DFT results

1. CoRhFeGa in Pmmm: HSE06 cell volume per atom 12.9 Å^3/atom
2. CuPtF<sub>6</sub> in R-3, ε = +2% along [0001], all other strain components zero: r2SCAN (remark: without LO-TO splitting) top zone-centre optical mode 566 cm-1
3. AuAg<sub>2</sub>Sn in I-4m2: PET-OMat-S (machine-learned potential) C<sub>44</sub> 21.67 GPa, Poisson's ratio (Voigt–Reuss–Hill average) 0.411, polycrystalline P-wave velocity 2.929 km s⁻¹, polycrystalline shear wave velocity 1.136 km s⁻¹, θ<sub>D</sub> from elastic constants 142.4 K
4. ordered In<sub>0.25</sub>Ga<sub>0.25</sub>Al<sub>0.5</sub>Sb<sub>0.25</sub>As<sub>0.75</sub> in Cm: PBEsol cell volume per atom 25.5 Å^3/atom
5. Ca2MgCrO6 in I4/m: PBEsol E<sub>form</sub> -2.47 eV per atom
6. LuTiNO<sub>2</sub> in I2<sub>1</sub>2<sub>1</sub>2<sub>1</sub>: HSE06 E<sub>form</sub> -2.81 eV per atom
7. ordered Hg<sub>0.4</sub>Zn<sub>0.6</sub>S<sub>0.4</sub>Se<sub>0.6</sub> in R3m: SOGGA E<sub>form</sub> -0.44 eV per atom
8. Co2HfV in P4/mmm: rev-vdW-DF2 net spin moment 0.75 μ_B/atom
9. Cd<sub>2</sub>MgBeS<sub>2</sub>Se<sub>2</sub> in Pm: PBEsol E<sub>form</sub> -0.81 eV per atom
10. HfGeO<sub>4</sub> in Cmmm, at 10 GPa: LDA theoretical E<sub>g</sub>^dir 1.730 eV
11. GaAl2BN4 in I-42m, at 9 GPa: PBEsol lowest optical-branch frequency at the BZ center (negative for an imaginary mode) 266.9 cm-1, ε<sub>∞</sub> (isotropic average) 5.136, lattice thermal conductivity (κ<sub>xx</sub> + κ<sub>yy</sub> + κ<sub>zz</sub>)/3 at 300 K 92.99 W/mK, κ<sub>ph</sub>(300 K) perpendicular to the c axis 98.56 W/mK, average κ<sub>L</sub> at 300 K (isotopically pure) 97.62 W/mK, directionally averaged long-wavelength refractive index 2.266
12. ScZr<sub>3</sub>Sn<sub>2</sub> in P-4m2: vdW-DF-C09 (remark: doubtful: it includes the strain energy of another functional's geometry) E<sub>form</sub> -0.49 eV per atom
13. Ta2Ru in I4/mmm: PBEsol lowest optical-branch frequency at the BZ center (negative for an imaginary mode) 148.2 cm-1, phonon-induced electrical resistivity parallel to the basal plane at 300 K 45.81 μΩ cm, phonon-limited resistivity along the c axis at 300 K 64.91 μΩ cm, dimensionless electron–phonon coupling λ<sub>el</sub>-ph 1.732, mean free path of electrons at 300 K 2.800 nm
14. Fe<sub>3</sub>Al<sub>2</sub>Sn in P-3m1: HSE06 theoretical band gap 0.00 eV
15. SrLuAgS<sub>3</sub> in Cmcm: PBEsol cell volume per atom 21.5 Å^3/atom
16. ordered Ga<sub>0.2</sub>Al<sub>0.8</sub>As in I-4m2: PET-OMAD-S+D3(BJ) (machine-learned potential) E<sub>form</sub> -0.34 eV per atom
17. SrGe<sub>3</sub>Si in I4mm: r2SCAN E<sub>form</sub> -0.14 eV per atom
18. ordered Mg<sub>0.75</sub>Zn<sub>0.25</sub>Au in P4/mmm: PBEsol (remark: without LO-TO splitting) top zone-centre optical mode 266 cm-1
19. BaSrCoNiO<sub>6</sub> in F-43m: HSE06 (remark: doubtful) lowest optical-branch frequency at the BZ center (negative for an imaginary mode) -217.4 cm-1
20. TaPdTe<sub>3</sub>S in P3m1: LDA electronic density of states near the Fermi level (within about 0.2 eV) 0.631 states/eV per atom
21. Ta6C5 in C2/m, +1% biaxial strain in the (001) plane: PBEsol lowest optical-branch frequency at the BZ center (negative for an imaginary mode) 119.9 cm-1
22. RuSi<sub>2</sub>Al<sub>6</sub> in P-62m, cell parameters taken from RuGa<sub>2</sub>Al<sub>6</sub>: rev-vdW-DF2 (remark: doubtful) electronic density of states near the Fermi level (within about 0.2 eV) 0.390 states/eV per atom
23. Sr2HfS4 in Pbam, +1% uniaxial strain along [010], other dimensions held: r2SCAN lowest optical-branch frequency at the BZ center (negative for an imaginary mode) 17.31 cm-1, ε<sub>∞</sub> (isotropic average) 5.350, directionally averaged long-wavelength refractive index 2.313
24. ordered Mg<sub>0.5</sub>Zn<sub>0.5</sub>PbSe<sub>2</sub> in P-42m, cell parameters taken from MgCd<sub>2</sub>ZnSe<sub>4</sub>: r2SCAN (remark: without LO-TO splitting) top zone-centre optical mode 347 cm-1